cryolite-type CrF₆Na₃ / harmonic phonons (r²SCAN+U, with PBEsol+U's Born charges) / r2SCAN+U frequency of the lowest zone-center optical mode (imaginary reported as negative) 76 cm^-1 / highest Γ-point phonon frequency without LO-TO splitting (r2SCAN+U) 560 cm^-1 / r2SCAN+U frequency of the lowest cell-doubling zone-boundary phonon (imaginary modes listed as negative) 45 cm^-1 / largest imaginary phonon frequency (r2SCAN+U, reported as negative, 0 if none) 0 cm^-1 / maximum phonon frequency (r2SCAN+U) 614 cm^-1 / centroid of the r2SCAN+U phonon DOS 266 cm^-1